Simulation summary

PBE+D3 run on chalcopyrite Ga2PAs (I-42d), (110) surface, 17.7 Å film finished: electron affinity (EA) = 4.14 eV
r2SCAN run on HfO2 (Pbca), (001) surface, 10.1 Å film finished: electron affinity (EA) = 3.34 eV [experimental value: HfO2 (phase not stated): electron affinity 2.7 eV]
r2SCAN+rVV10 run on MoSSe (P-3m1), sheet, 2 layers finished: electron affinity (EA) = 4.66 eV
PBE+D3 run on CuH (P63mc), (10-10) surface, 7.3 Å film finished: electron affinity (EA) = 3.94 eV
PBE0@PBE run on (110)-oriented LaSO surface (Cmce), 8.1 Å film finished: electron affinity (EA) = 1.00 eV
PBEsol run on (100)-oriented SnSi surface (Pmma), 4.2 Å film, hydrogen-capped finished: electron affinity (EA) = 3.86 eV
PBEsol run on copper(I) chloride, (110)-oriented film, about 9 Å thick, with F for the outermost Cl finished: electron affinity (EA) = 4.14 eV
r2SCAN+D3(BJ) run on Sb2SSeTe (Pm), two-dimensional (2D) nanosheet, 2 layers (remark: doubtful) finished: electron affinity (EA) = 4.35 eV
HSE06@PBE run on SnGeSeTe (P21/m), sheet, 1 layer (remark: doubtful) finished: electron affinity (EA) = 3.20 eV
PBE+D3(BJ) run on W2Mo2S7Se (Pm), two-dimensional (2D) nanosheet, 2 layers (remark: doubtful) finished: electron affinity (EA) = 3.87 eV
PBEsol run on (001)-oriented orthorhombic barium chloride surface, 14.0 Å film finished: electron affinity (EA) = 1.52 eV
SCAN run on Cs2TeI6 (Fm-3m), (111) surface, 13.4 Å film finished: electron affinity (EA) = 4.27 eV